| Crystal | Case | Functional | Remark | Core-level Ir 4f7/2 binding energy (from the Fermi level, calibrated to one measured line) [eV] | Core-level Ir 4f7/2 binding-energy shift (relative to the substrate's own line) [eV] | Initial-state part of the Ir 4f7/2 shift (relative to the substrate's own line) [eV] | Final-state (screening) part of the Ir 4f7/2 shift (relative to the substrate's own line) [eV] |
|---|---|---|---|---|---|---|---|
| bare Ir(111) | surface Ir atom (bonded to 9 Ir, and to P of the adsorbate; 0.1 Å above the adsorbate-free surface's top heavy atom) beside reacted PH3 (split into PH2 (on Ir) and H (on Ir)), coverage 0.98 per nm² | r2SCAN ΔSCF on r2SCAN+rVV10 geometries | its lab check passed, but had no case like this; other products may be lower | 60.64 | -0.17 | -0.34 | 0.17 |